reduced-density amorphous InGaZnO$_4$ (ρ = 4.75 g cm⁻³), O atom (neighbours Zn at 2.08 Å (which has 4 O), In at 2.08 Å (5 O), In at 2.12 Å (4 O), Ga at 2.12 Å (5 O)), pristine structure from quench run 6 by HSE06 ΔSCF on r2SCAN geometries (remark: not checked against measurements; a learned potential made the glass) → core-level O 1s binding-energy shift (relative to its element's mean in the defect-free film) 0.06 eV